Computed values

B3LYP-D4/C-PCM predicts that the first intermediate in the aqueous cleavage of the Si-O bond of Si(OH)₂F-OSi(OH)₃ (a cluster model of SiO₂) by acid hydrolysis with H₃O⁺ (1 further explicit water, etchant at 1 mol/L, associative path; at this point: adduct) has a Si-O distance (bond to the leaving group) of 1.631 Å. B3LYP-D4/C-PCM predicts that the reaction intermediate for Si–O bond cleavage by F⁻ in Si(OSiH₃)(OH)₂-OSiH₃ (SiO₂ cluster model) in aqueous solution (1 further explicit water, etchant at 1 mol/L, associative path; at this point: adduct) has a Si-O distance (bond to the leaving group) of 1.747 Å, a Si-F distance (new bond) of 1.773 Å and an angle between the new bond and the bond to the leaving group of 179 degrees. B3LYP-D4/C-PCM gives the first intermediate in the aqueous cleavage of the Si-O bond of Si(OH)3-OH by water (helped by H2SO4) (3 further explicit waters, etchant at 1 mol/L, its parts already together, associative path; at this point: adduct) a Si-O distance (bond to the leaving group) of 1.851 Å. B3LYP-D4/C-PCM gives the first intermediate in the aqueous cleavage of the Si-O bond of Si(OSiH3)2(O⁻)-OSiH3 (a cluster model of SiO2 in an alkali) by acid hydrolysis with H3O⁺ (3 further explicit waters, etchant at 1 mol/L, associative path; at this point: adduct) a Si-O distance (bond to the leaving group) of 1.657 Å. B3LYP-D4/C-PCM predicts that the second transition state in the aqueous cleavage of the Si-O bond of SiF3-OTi(OH)3 (a cluster model of a silicate of Ti) by H3PO4 (3 further explicit waters, etchant at 1 mol/L, associative path; at this point: 2 H transfers) has a Si-O distance (bond to the leaving group) of 1.686 Å and a magnitude of the imaginary frequency of 672 cm-1. B3LYP-D4/C-PCM gives TS-4 in the hydrolysis of SiO₂ in pure water, modelled as Si-O bond cleavage in the SiF₃-OSi(OH)₃ cluster (4 further explicit waters, in pure water, associative path; at this point: Si-O breaks) a Si-O distance (bond to the leaving group) of 2.434 Å and a magnitude of the imaginary frequency of 52 cm-1. B3LYP-D4/C-PCM predicts that the reaction intermediate for Si–O bond cleavage by HF₂⁻ in the SiO₂ cluster model Si(OSiH₃)(OH)₂-OSiH₃ in aqueous solution (no further explicit waters, etchant at 1 mol/L, associative path; at this point: adduct) has a Si-O distance (bond to the leaving group) of 1.672 Å, a Si-F distance (new bond) of 1.764 Å and an angle between the new bond and the bond to the leaving group of 90 degrees. B3LYP-D4/C-PCM predicts that the first intermediate in the aqueous cleavage of the Si-O bond of Si(OH)3-OH by H3PO4 (6 further explicit waters, etchant at 1 mol/L, associative path; at this point: adduct) has a Si-O distance (bond to the leaving group) of 1.691 Å. B3LYP-D4/C-PCM gives the third transition state in the aqueous cleavage of the Si-O bond of Si(OH)3-OCH3 (a cluster model of deposited SiO2) by H3PO4 (3 further explicit waters, etchant at 1 mol/L, associative path; at this point: Si-O breaks) a Si-O distance (bond to the leaving group) of 2.290 Å and a magnitude of the imaginary frequency of 130 cm-1. B3LYP-D4/C-PCM gives the second transition state in the aqueous cleavage of the Si-O bond of Si(OH)3-OGe(OH)3 (a cluster model of SiGe's oxide) by HO2⁻ (keeping its O-O bond) (3 further explicit waters, etchant at 1 mol/L, associative path; at this point: Si-O breaks) a Si-O distance (bond to the leaving group) of 2.312 Å and a magnitude of the imaginary frequency of 181 cm-1. ωB97X-D3(BJ) predicts that an intermediate of the gas-phase ligand exchange Rh(C2H4)2(acac) + SiH3N(CH3)2 → Rh(N(CH3)2)(C2H4)2 + SiH3OC(CH3)(CHC(CH3)(O)) (singlet, with both the old and the new bonds; acac: acetylacetonate) has a Si-O distance (bond that the reaction forms) of 1.91 Å and a Si-O Mayer bond order (bond that the reaction forms) of 0.78. B3LYP-D4/C-PCM gives the second transition state in the aqueous cleavage of the Si-O bond of Si(NH2)2(OH)-OSiH3 (a cluster model of silicon oxynitride) by H2PO4⁻ (3 further explicit waters, etchant at 1 mol/L, associative path; at this point: Si-O breaks and H transfer) a Si-O distance (bond to the leaving group) of 2.286 Å and a magnitude of the imaginary frequency of 116 cm-1.